tausonite (SrTiO$_{3}$), bismuth substituting for strontium (BiSr); DD-RSH-CAM; shortest Bi–O bond length, q = +1 2.18 Å; Bi displacement from the ideal lattice site, charge state +1 0.50 Å